- tetragonal Hf1 Sb1 Y1 [P4/nmm], neutral hydrogen interstitial defect, 24-atom supercell, referenced to the pure elements: HSE06 hybrid DFT (remark: doubtful: it includes the strain energy of another functional's geometry) E_f -0.70 eV